First-principles data

[r2SCAN with HSE06's shift] melt-quenched amorphous B-N (41 at.% N, balance B, ρ = 2.335 g/cm³) (remark: a learned potential made the glass; this method failed a lab check: refractive index): refractive index at a wavelength of 633 nm = 2.440
[r2SCAN with HSE06's shift] melt-quenched amorphous As-Se-Te (35 at.% Se and 25 at.% Te, balance As) (remark: a learned potential made the glass): refractive index at a wavelength of 1550 nm = 3.429